Calculated properties

Ba2ScAsO6 [Fm-3m] / r2SCAN (remark: doubtful) / directionally averaged hole effective mass (harmonic mean) 1.305 m₀
rhombohedral RhCsS2 [R-3m] / r2SCAN / directionally averaged hole effective mass (harmonic mean) 1.059 m₀
monoclinic Hg3MgS4 [C2/m] / r²SCAN+rVV10+SOC / directionally averaged hole effective mass (harmonic mean) 0.441 m₀
K2GeCl6 [I4/m] / r2SCAN (remark: doubtful) / directionally averaged hole effective mass (harmonic mean) 1.557 m₀